DFT-HSE06 run on FeInGaF6 (C2) finished: sizes of the largest moments within atomic spheres (Fe) = 3.51 μB
DFT-HSE06 run on Ag2IrF6 (C2/m) finished: sizes of the largest moments within atomic spheres (Ir) = 0.54 μB
DFT-HSE06 run on Na2Ni5O10 (P-1) finished: sizes of the largest moments within atomic spheres (Ni) = 1.69 μB
DFT-HSE06 run on Sr4FeSnO8 (P4/mmm) finished: sizes of the largest moments within atomic spheres (Fe) = 3.52 μB
DFT-HSE06 run on CsAgFe2Br8 (P-3) finished: sizes of the largest moments within atomic spheres (Fe) = 3.92 μB, sizes of the largest moments within atomic spheres (Br) = 0.14 μB
DFT-HSE06 run on Ba2YFeO5 (P2_1/c) finished: sizes of the largest moments within atomic spheres (Fe) = 3.76 μB, sizes of the largest moments within atomic spheres (O) = 0.18 μB
DFT-HSE06 run on NaLi3Pa2S6 (C2/m) finished: sizes of the largest moments within atomic spheres (Pa) = 0.88 μB
DFT-HSE06 run on Cs3Rb2OsO6 (C2/m) finished: sizes of the largest moments within atomic spheres (Os) = 0.42 μB
DFT-HSE06 run on AgB12H12 (P-1) finished: sizes of the largest moments within atomic spheres (Ag) = 0.30 μB
DFT-HSE06 run on Mg14NiMnO16 (P4/mmm) finished: sizes of the largest moments within atomic spheres (Mn) = 4.15 μB, sizes of the largest moments within atomic spheres (Ni) = 1.69 μB
DFT-HSE06 run on CoSn(SO4)2 (P-1) finished: sizes of the largest moments within atomic spheres (Co) = 2.64 μB
DFT-HSE06 run on CdIrAsO6 (P-31c) finished: sizes of the largest moments within atomic spheres (Ir) = 0.88 μB, sizes of the largest moments within atomic spheres (O) = 0.10 μB